According to BLYP, MgHgTe2 in P-4m2, No. 115 (+1% biaxial strain in the (001) plane, other dimensions held) (remark: without LO-TO splitting) has a highest zone-center phonon frequency of 235 cm⁻¹.

According to GGA-PBEsol, PdAu2In in P4/mmm (remark: without LO-TO splitting) has a highest zone-center phonon frequency of 165 cm⁻¹.